DFT results

| Crystal | Theory | F-B bond length in the transition state (breaking bond) [Å] | Absolute value of the transition-state imaginary frequency, frozen slab [1/cm] | Q_ads^TS (Bader, net) [e] | Zero-point energy correction to the forward activation energy [eV] |
|---|---|---|---|---|---|
| BF3* dissociation to BF2* + F* at the (321) surface of molybdenum | rev-vdW-DF2 | 1.74 | 215 | -1.06 | -0.05 |